Calculated properties

* N on O's site with added H near the interface of amorphous SiO2 on amorphous InGaZnO4, 6.5 Å into the amorphous InGaZnO4 from interface 1: TASK (remark: one site in one model; one charge is only metastable; the glass itself may hold the carrier; the passivant doesn't stay bonded at the defect; includes a wider rearrangement of the stack; an unsure charge correction; the same calculation in HSE06 missed its lab check) transition level above valence band of amorphous InGaZnO4 (+5/+4) 2.56 eV
* defect complex of C_O and H near the interface of amorphous Al2O3 on amorphous InGaZnO4, distance from interface 2 into the amorphous InGaZnO4: 0.1 Å: DFT-r2SCAN (remark: one site in one model; one charge is only metastable; the glass itself may hold the carrier; the passivant doesn't stay bonded at the defect; the defect moves or rebonds away from this site; includes a wider rearrangement of the stack; an unsure charge correction; its depth differs with its charge; the same calculation in HSE06 missed its lab check) transition level above valence band of amorphous InGaZnO4 (+7/+3) 1.54 eV
* defect complex of Fe_Ga and H near the interface of amorphous HfO2 on amorphous InGaZnO4, distance from interface 1 into the amorphous InGaZnO4: 2.9 Å: TASK (remark: one site in one model; one charge is only metastable; the glass itself may hold the carrier; not checked against measurements) transition level above valence band of amorphous InGaZnO4 (+1/0) 2.63 eV